Calculated properties

Compound; Symmetry; System; Functional; Remark; Result; experimental value
Ga4Al12As15Te; I-43m; -; DFT-r2SCAN; -; "shear modulus 32 GPa; Young's modulus 84 GPa"; -
Se4O7; P21; -; G₀W₀@r2SCAN, before the exciton; -; calculated band gap by G0W0, before the exciton 3.98 eV; -
orthorhombic La3Bi5O8I4Cl4; Pmm2; Pb(Bi) defect; the study of a defect (r2SCAN+rVV10, against HSE06's band edges, with one trapped carrier's self-interaction removed); -; defect's formation energy in mid-gap, under the growth that favours it 0.48 eV; -
monoclinic Ti5Re3OsPd; Pm; (100) face; DFT-r2SCAN; -; surface energy 2.8 J/m2; -
monoclinic Gd8Si4O19; P2_1; -; DFT-r2SCAN; -; "shear modulus 62 GPa; Young's modulus 162 GPa"; -
magnesite (MgCO3); R-3c; -; G₀W₀@r2SCAN; -; calculated band gap by G0W0 9.16 eV; -
orthorhombic BiGaSe3; Ama2; -; r2SCAN+rVV10; -; "binding energy of a hydrogen-like donor 14.8 meV; orbital radius of a hydrogen-like donor 30.9 Å; static permittivity that screens a point charge 15.7"; -
Ac4Si3; I-43d; -; r2SCAN+rVV10; -; formation energy -0.7 eV/atom; -
LiSbTe2; R-3m; (10-14) surface; r2SCAN+rVV10; -; ionization potential 4.6 eV; -
triclinic MnInGa2O6; P-1; -; DFT-HSE06; -; calculated band gap 3.0 eV; -
trigonal NiPtGe3; P-3m1; (0001) face; DFT-r2SCAN; -; adsorption energy of whole H2S in r2SCAN -0.19 eV; -
monoclinic CaGaGeN3; Cc; (110) face; DFT-r2SCAN; may be polar; surface energy 1.5 J/m2; -
monoclinic CaPbMgWO6; Pc; -; DFT-HSE06; -; calculated band gap 3.6 eV; -
monoclinic Li2HgGaAlS5; C2; -; DFT-r2SCAN; -; energy above competing phases 26 meV/atom; -
cubic HgZn3Te4; P-43m; -; r2SCAN+rVV10; -; formation energy -0.4 eV/atom; -
orthorhombic MoB; Pnma; -; DFT-r2SCAN; -; "density 8.57 g/cm³; energy above competing phases 42 meV/atom; cohesive energy 6.39 eV/atom; states at Fermi level 0.52 per eV per atom"; MoB (phase not stated): density = 8.8 g/cm³ (tetragonal)
orthorhombic AgHgVO4; Fdd2; -; DFT-r2SCAN; -; calculated band gap 1.8 eV; -
monoclinic Ag2HgGeTe2Se2; C2; -; r2SCAN+rVV10; -; bulk modulus 33 GPa; -
orthorhombic Na2CaTaAs3; Pnma; -; DFT-HSE06; -; calculated band gap 1.4 eV; -
HfVS4; P2/m; -; r2SCAN+rVV10; -; formation energy -1.4 eV/atom; -
Gd3AlO; Pm-3m; (221) surface; DFT-r2SCAN; -; work function 3.1 eV; -
orthorhombic FrSiON; Cmce; -; r2SCAN+D4; -; volume 21 Å³/atom; -
monoclinic CuV2O6; P2_1/c; -; r2SCAN, quasi-harmonic to first order; -; "mean linear thermal expansion at 300 K by r2SCAN 9.2 10⁻⁶/K; mean linear thermal expansion from 300 to 1000 K by r2SCAN 10.5 10⁻⁶/K; mean Grüneisen parameter at 300 K by r2SCAN 0.46; thermal pressure coefficient at 300 K by r2SCAN 1.07 MPa/K"; -
monoclinic Ca2MnN3; C2/c; -; DFT-r2SCAN; -; formation energy -1.0 eV/atom; -
tetragonal HfTe; P4/nmm; -; r2SCAN+rVV10; -; "energy above competing phases 12 meV/atom; states at Fermi level 0.56 per eV per atom"; -
Ho2Pt; I4/mcm; (101) surface; DFT-r2SCAN; -; surface energy 1.1 J/m2; -
tetragonal BaCoGaGe2; I4mm; (102) face; DFT-r2SCAN; -; surface energy 0.8 J/m2; -
monoclinic RhPd6Ag7Zn6; Cm; -; DFT-r2SCAN; -; bulk modulus 138 GPa; -
rhombohedral TlErZnS3; R-3m; -; r2SCAN+rVV10; 4f moments left out; magnetic moment 0.0 μB/atom; -
CoSO4; Cmcm; -; r2SCAN+U; -; "density 3.84 g/cm³; energy above competing phases -121 meV/atom"; density = 3.87 g/cm³ (low-temperature orthorhombic, NiSO4 type, powder, 298 K)
Ag2TiNbSe4; Cm; (100) surface, slab: large; RPBE; relaxed again to an a axis 15% longer than its try's; "adsorption energy of H by RPBE 0.26 eV; adsorption energy of CO by RPBE -0.25 eV; adsorption energy of H less that of CO by RPBE 0.52 eV"; -
cubic Nd6ThSe8; Fm-3m; (100) face, slab: large; RPBE; -; adsorption energy of H by RPBE -0.14 eV; -